According to DFT-PBEsol, tetragonal CuSrSeF [P4/nmm] (using the SrCuSF cell parameters) has an electron effective mass of 0.27 electron masses.
At the DFT-PBEsol level, trigonal PbTeWO₆ [P3] (remark: doubtful: two programs disagree under PBEsol) shows a hole mass (harmonic mean over directions) of 1.148 m_e.